Simulation summary

At the LAK ΔSCF on r2SCAN geometries level, a Zn atom (neighbours O at 1.92, 1.99, 2.25 and 2.37 Å; H at 1.72 Å; nearest metal Ga at 3.03 Å; 1.72 Å from the defect) at an O vacancy holding one H (charge +1; as H on metal; the missing O was bonded to 3 In and 1 Zn; nearest metals Zn at 2.1 Å, In at 2.1 Å, In at 2.6 Å, In at 2.8 Å and Ga at 3.0 Å) in am-InGaZnO4 (remark: not checked against measurements; a learned potential made the glass; the structure isn't a minimum in HSE06; without the cell's charged background, about 0.2 eV higher per unit of positive charge) shows a zinc 2p core-level binding energy minus its mean value in the film without defects of 0.24 eV. According to rev-vdW-DF2, trimethylaluminium on clean Rh(111) (coverage 1.01 per nm², intact) has a closest bonding distance of adsorbate Al to surface Rh of 2.46 Å.